We ran LAK on Ge3Sn2C3 [P3m1] and found that its electronic DOS in a window of about ±0.2 eV centered on the Fermi energy is 0.275 states/eV per atom.

We ran optB86b-vdW on Sn2CGe [P63mc] and found that its electronic DOS in a window of about ±0.2 eV centered on the Fermi energy is 0.219 states/eV per atom.

When Sr2TiFeO6 [Fm-3m] (+3% uniaxial strain parallel to [110]) is calculated with WC (remark: doubtful), the electronic DOS in a window of about ±0.2 eV centered on the Fermi energy is 0.393 states/eV per atom, the spin polarisation in the vicinity of the Fermi level is -72.67 % and the largest atomic spin magnetic moment is 1.766 μB.

When Hf2CSi [Pmmn] is calculated with DFT (PBEsol), the electronic DOS in a window of about ±0.2 eV centered on the Fermi energy is 0.254 states/eV per atom.

When Cu2Hg2N [P4/mmm] is calculated with DFT-LDA (remark: doubtful: it relaxed to a cell whose proportions differ from the given one's by over 8%), the electronic DOS in a window of about ±0.2 eV centered on the Fermi energy is 0.267 states/eV per atom.

We ran DFT (PBEsol) on Zr3Cu4Ge2 [P-62m] and found that its electronic DOS in a window of about ±0.2 eV centered on the Fermi energy is 0.363 states/eV per atom.

When NiAgCu4Al2 [R3m] is calculated with DFT (PBEsol), the electronic DOS in a window of about ±0.2 eV centered on the Fermi energy is 0.306 states/eV per atom.

When Co2ZrSi2 [I4/mmm] (-1.5% uniaxial strain along [110]) is calculated with WC, the electronic DOS in a window of about ±0.2 eV centered on the Fermi energy is 0.479 states/eV per atom.

We ran DFT (PBE) on TiMoN [I4_1md] (biaxial ε_∥ = +0.8%, (001) plane) and found that its electronic DOS in a window of about ±0.2 eV centered on the Fermi energy is 0.843 states/eV per atom, its strain energy is 1.876 meV atom⁻¹ and its average of the two in-plane principal stresses (tension taken as positive) is 3.307 GPa.

When fcc magnesium is calculated with DFT (PBEsol), the electronic DOS in a window of about ±0.2 eV centered on the Fermi energy is 0.478 states/eV per atom.

When PdNi3In2 [P-6m2] is calculated with DFT (PBEsol), the electronic DOS in a window of about ±0.2 eV centered on the Fermi energy is 0.865 states/eV per atom.

When InAl2 [P-3m1] is calculated with DFT (PBEsol), the electronic DOS in a window of about ±0.2 eV centered on the Fermi energy is 0.418 states/eV per atom and the average v_F is 13.03 10⁵ m/s.